First-principles data

| Formula | Symmetry | System | Functional | Remark | Result |
|---|---|---|---|---|---|
| interstitial H near the pseudomorphic Al0.25Ga0.75N/GaN(0001) interface | - | 5.2 Å into the Al0.25Ga0.75N from interface 2, the N face, (000-1), of GaN against Al0.25Ga0.75N, bonded to 1 Ga + 1 N at charge +1, bonded to 3 Ga at charge -1 | HSE06 | one site in one model | net spin magnetic moment in charge state 0 1 μB; net atomic charge on the H atom from IAO population analysis, charge state 0 0.04 e; largest Hirshfeld atomic magnetic moment, on H, in charge state 0 0.35 μB |
| gaseous NbCl4(SMe) | - | name: tetrachloro(methanethiolato)niobium | ωB97X-D3(BJ) | - | shortest centre–ligand Nb–Cl bond distance 2.264 Å; longest Nb(center)–Cl(ligand) distance 2.302 Å; internuclear separation R(Nb–S) 2.327 Å; smallest angle between two Nb–Cl bonds at the same Nb atom 92 °; widest angle at niobium between two Nb–Cl bonds 170 °; min ∠Cl-Nb-S 81 ° |
| EtSH adsorbed on bare amorphous InGaZnO4 | - | coverage 0.86 per nm², reacted: split into C2H5S (on Zn) and H (on O), 1 S-H bond opened | HSE06-D3//r²SCAN+rVV10 | not checked against measurements; one small patch, and a learned potential made the glass; other products may be lower | adsorption energy of the reacted state relative to the gas-phase molecule (negative if exothermic) -2.34 eV |
| gas-phase conversion of Nb(CH3O)5 to Nb(CH3O)4(SiH3) via silylation by SiH4 with release of CH3OH | - | - | PW6B95-D3(BJ)//ωB97X-D3(BJ) | not checked against measurements | molar reaction enthalpy Δ_rH at T = 298 K 108.6 kJ mol⁻¹ |
| am-HfO2 with a surface OH concentration of 6.7 per nm² | - | surface Hf atom (bonded to 7 O; 2.6 Å below the adsorbate-free surface's top heavy atom) beside intact adsorbed Zr(NMe2)4, coverage 0.84 per nm² | HSE06 ΔSCF on r²SCAN+rVV10 geometries | its lab check passed, but had no case like this; one small patch, and a learned potential made the glass; at best metastable, as a reacted form is lower; a bond of the surface opens; less sure for a transition metal in a compound | E_B(Hf 4f7/2) − E_B(substrate Hf 4f7/2) 0.64 eV |
| solution-phase oxidation by HO2⁻ of the Si–Ge linkage in SiH(SiH3)2–GeH3 (a cluster mimicking SiGe, with water as solvent) | - | 3 further explicit waters, etchant at 1 mol/L, multistep oxidation | ωB97M-V/SMD//B3LYP-D4 | this method missed its lab check; the change with temperature is unreliable; ωB97M-V's barriers for Ge and SiGe are far above those from measured etch rates | ΔG‡(80 °C, largest rise from reactants or any earlier minimum) 59.4 kJ mol⁻¹; common logarithm of the transition-state theory (TST) rate per bond per second in 1 molar etchant at 80 °C 4.1 |
| monoclinic (P21/c) HfO2 with Sc on 3.12% of the cation sites and Nb on 3.12% of the cation sites | - | stress-free, one quasi-random Hf30ScNbO64 cell | r²SCAN+rVV10 | - | mean Born effective charge on Sc atoms 3.98 e; mean Born effective charge on Hf atoms 5.15 e; mean Born effective charge on Nb atoms 6.11 e; mean Born effective charge on O atoms -2.57 e |
| clean Mo(110) | - | N atom (in CH3N; bonded to C, and to 3 Mo of the surface) of the adsorbed product of the step NMe2* → NMe* + CH3* (earlier: NMe2 is adsorbed alone), coverage 0.89 per nm² | PBEsol ΔSCF on r²SCAN+rVV10 geometries | not checked against measurements; the product may have lower forms | core-level N 1s binding-energy shift (relative to N bonded to H and 2 C in gaseous HNMe2, after adding the adsorbate-free surface's work function) -2.64 eV |
| m-ZrO2 (001) slab in vacuum (P21/c, 6 cation layers) | - | with 2 NH3 taken up on each face per 27 Å² cell | r²SCAN on r²SCAN+rVV10 geometries | not checked against measurements | surface energy (mean of both faces, relative to the crystal and free NH3 at 0 K) 0.41 J/m^2; total energy referenced to the bulk monoclinic (P21/c) crystal and isolated NH3 molecules at T = 0 K 115.0 meV per cation; ΔE per adsorbed NH3 with respect to the clean film (negative when adsorption is favored) -0.979 eV |
| Si | - | boron–vacancy pair (B(Si)–V(Si)), charge 0, spin 1/2, about Cs symmetry, nucleus: B with 3 Si at 2.03 to 2.04 Å, part of the defect, 4.37 Å from the atom with the most spin | r²SCAN on HSE06 geometries | in a test radical the isotropic part was over 25% off the all-electron value | a_iso(¹¹B) 1.39 MHz; dipolar hyperfine coupling T of ¹¹B (A∥ = a_iso + 2T) 0.86 MHz |
| clean Cu(111) | - | bis(ethylcyclopentadienyl)ruthenium adsorbed on a full inhibitor layer of methanesulfonic acid (bound by MeSO3H → CH3SO3* + ½ H2; 5.4 per nm²), less one molecule per cell,, 1.48 nm² cell | r²SCAN+rVV10 | the reference layer relaxed to a lower form | minimum interatomic distance between C of the adsorbed molecule and H of the inhibitor layer 2.42 Å; height of the precursor Ru atom above the topmost heavy atom of the undisturbed layer 2.7 Å; net molecular charge in the adsorbed state (Bader partitioning) 0.04 e |
| C15 Al2Ca | Fd-3m | r2SCAN structure | LAK | - | product of bulk resistivity and electron mean free path, ρ₀λ, for constant mean free path 11.7 ×10⁻¹⁶ Ω m² |
| wurtzite GaN | P63mc | interstitial W, net spin 1 μB at charge +1 and 0 μB at charge 0 | HISS | the same atoms are lower as another defect; such barriers missed their lab check, and real ones can be far lower | classical electron-capture energy barrier from the crossing of the configuration-coordinate curves, initial charge +1 0.04 eV; Marcus electron-capture barrier, q = +1 0.04 eV |
| an adatom of Cl on free-standing monolayer MoSi2N4 | - | - | HSE06 | such sites, shapes and spins missed their lab check | perpendicular height of the Cl atom above the sheet's outermost atomic plane for q = 0 2.59 Å; Cl Bader charge, charge state 0 -0.78 e; total magnetic moment (spin only) in charge state -1 0.0 μB; d(Cl–Si) to the nearest neighbour at q = -1 2.08 Å; perpendicular height of the Cl atom above the sheet's outermost atomic plane for q = -1 2.55 Å; Cl Bader charge, charge state -1 -0.80 e |
| TiAl intermetallic | P4/mmm | interstitial hydrogen atom, under 1 bar of H2, if no compound forms | PBEsol on rescaled r²SCAN geometries | not checked against measurements; run without spin, though r2SCAN would give the crystal moments | log₁₀ solubility of H (H/host atomic ratio) at 800 °C -2.3 |
| ZrAl intermetallic | Cmcm | off-center substitutional O at the Al site | PBEsol + defect scattering theory | not checked against measurements; may depend on the cell's size | average residual resistivity per at.% over crystal directions, dilute limit 53.5 μΩ cm per at.% |
| TS1 structure for attack of H3PO4 on InCl2(H2O)-NH2 (a molecular model of InN) leading to In–N cleavage in water | - | 3 further explicit waters, etchant at 1 mol/L, a path on which the metal first binds the new group; at this point: In-O forms | B3LYP-D4/C-PCM | - | In–N_LG distance (LG: leaving group) 2.209 Å; modulus of the imaginary frequency ω_i 66 cm^-1; In-O distance (forming bond) 3.250 Å; angle between the forming bond and the leaving-group bond 59 ° |
| gallium zinc oxide (amorphous, 1 Ga per 1 Zn) | - | Ga atom (bonded to 4 O; 3.53 Å from the defect) at interstitial H (charge -1; as a hydroxyl; nearest metals Ga at 2.3 Å, Zn at 2.5 Å, Zn at 2.8 Å, Zn at 2.9 Å and Zn at 3.0 Å) | LAK on r²SCAN geometries | such values missed their lab check; a learned potential made the glass; metals trap two of the electrons, and in HSE06 such forms are almost never as stable as charge +1; includes a lasting rearrangement of the glass | ⁷¹Ga QCC (C_Q) -7.9 MHz |
| In-Ga-Zn oxide (amorphous, 5:1:6 metal atomic ratio) | - | O atom (bonded to 4 Zn at 1.90 to 2.02 Å), defect-free, quenched sample 2 | LAK on r²SCAN geometries | such values missed their lab check; a learned potential made the glass | nuclear quadrupole coupling constant C_Q of ¹⁷O -1.70 MHz |
| reaction TiCl* → Ti* + Cl* on Si-terminated TiSi(210) (axes b < c < a) | - | - | RPBE//rev-vdW-DF2 | the saddle has no imaginary mode on a rigid slab; the top lies below the separated reactants or products | activation barrier relative to the adsorbed reactant 0.94 eV |
| clean C54-TiSi2(001) | - | surface Ti atom (bonded to H and 8 Si, and to C of the adsorbate; 0.1 Å above the adsorbate-free surface's top heavy atom) beside intact adsorbed GaMe3, coverage 0.64 per nm² | r²SCAN ΔSCF on r²SCAN+rVV10 geometries | its lab check passed, but had no case like this; the thin slab distorts; the surface is metastable, as it has a lower form; its calibration, in a metal, may not carry over; at best metastable, as a reacted form is lower | Fermi-referenced Ti 2p3/2 XPS binding energy calibrated to a single measured peak 454.02 eV |
| tetragonal (P4mm) KNbO3(001) sandwiched between short-circuited Ir(001) electrodes | - | 17 cation planes thick, ending in NbO2, fcc Ir strained to fit the film, abrupt single-domain model | r²SCAN+rVV10 | not checked against measurements | second in-plane principal strain ε_2 of the electrode lattice-matched to the film (tension positive) 3.2 %; first principal strain ε_1 of the electrode lattice-matched to the film (tension positive) 3.2 % |
| O at a subsurface interstitial site of the Al/Sc-terminated Al3Sc(111) surface | - | the most weakly bound atom of an adsorbed layer of 10.3 O atoms/nm² (9 per cell), with the others left on the surface, most stable site 2.15 to 4.3 Å deep | rev-vdW-DF2 | the layer reconstructs the surface, and other reconstructions may be lower | maximal host-lattice displacement u_max produced jointly by all O atoms in the cell 0.84 Å; elastic energy stored in the cell's host lattice by all its oxygen atoms 1.98 eV |
| aqueous cleavage of the Ge-O bond of GeH2(GeH3)-OH (a cluster model of germanium) by F⁻ | - | 3 further explicit waters, etchant at 1 mol/L, associative path | ωB97M-V/SMD//B3LYP-D4 | this method missed its lab check; no saddle was found, so a constrained structure stands in for it | first transition-state free energy referenced to the reactants at infinite separation (germanium–fluorine bond formation, 25 °C) 65.4 kJ mol⁻¹; ΔG_TS2 relative to the free reactants (Ge-O breaking, T = 25 °C) 79.5 kJ mol⁻¹ |